Calculations on Pb4SrTe5 in R-3m (+1.6% biaxial strain in the (0001) plane, other dimensions held) with r2SCAN meta-GGA yield a hole mass (harmonic mean over directions) of 0.216 m_e, an energy relative to the unstrained cell of 4.855 meV/atom and a mean in-plane stress, positive in tension of 1.351 GPa.

Calculations on C18H4I4N4S4 in P-1 (at a pressure of 2 GPa) with MS1 yield a hole mass (harmonic mean over directions) of 2.205 m_e.

Calculations on Pb2ZrTiO6 in P4/mmm with r2SCAN meta-GGA yield a hole mass (harmonic mean over directions) of 0.473 m_e and a median energy of the optical transitions of 6.098 eV.

Calculations on Hf2SnS5Se in P3m1 (under biaxial strain of +3% in the (0001) plane, other dimensions fixed) with r²SCAN+D3(BJ) yield a hole mass (harmonic mean over directions) of 0.363 m_e, an energy relative to the unstrained cell of 20.69 meV/atom and a mean in-plane stress, positive in tension of 4.631 GPa.

With DFT-LDA, we obtain for C31H19N3 in Cc a hole mass (harmonic mean over directions) of 3.782 m_e.

Calculations on Li2SiWO6 in R-3 (R-3 order with 100% unlike pairs) with DFT (PBEsol) yield a hole mass (harmonic mean over directions) of 2.571 m_e, a highest zone-centre vibration of the computed cell of 839.2 cm⁻¹ and an energy relative to the R3 order of 3.835 meV/atom.

Calculations on Na5H4F in R-3m (under biaxial strain of +1% in the (0001) plane, other dimensions fixed) with r2SCAN meta-GGA yield a hole mass (harmonic mean over directions) of 2.400 m_e, an energy relative to the unstrained cell of 0.632 meV/atom and a mean in-plane stress, positive in tension of 0.748 GPa.

Calculations on SnMgO2 in P2_1/m (at the lattice parameters of SnCdO2) with DFT (PBEsol) yield a hole mass (harmonic mean over directions) of 1.171 m_e.

Calculations on tetragonal CaTiO3 in I4/mcm (+2.4% uniaxial strain along [100]) with HSE06 hybrid DFT (remark: doubtful) yield a hole mass (harmonic mean over directions) of 1.720 m_e.

With mBJ+SOC, we obtain for Al8PAs3Sb4 in C2 a hole mass (harmonic mean over directions) of 0.300 m_e.

Calculations on Li2TeCl6 in P-31c with PBEsol+D3 yield a hole mass (harmonic mean over directions) of 3.826 m_e.

With r2SCAN meta-GGA, we obtain for Ga6PAs5 in C2 a hole mass (harmonic mean over directions) of 0.139 m_e.

Calculations on Mg3Al2S5Se in R3 with DFT (PBEsol) yield a hole mass (harmonic mean over directions) of 1.652 m_e.

Calculations on K2Ti4O9 in C2/m (at 16 GPa) with r2SCAN meta-GGA (remark: doubtful) yield a hole mass (harmonic mean over directions) of 4.408 m_e.

With r2SCAN meta-GGA, we obtain for ScBiSe3 in P-1 a hole mass (harmonic mean over directions) of 0.441 m_e.

Calculations on ZrTiPt2Si2 in P-4m2 with vdW-DF-cx yield a hole mass (harmonic mean over directions) of 0.636 m_e.